Calculated properties

ordered Mg0.8Zn0.1Cd0.1O in R-3m by rSCAN (remark: doubtful: it includes the strain energy of another functional's geometry) => energy of mixing from Mg4ZnO5 and Mg4CdO5 in the R-3m structure 1.725 meV/atom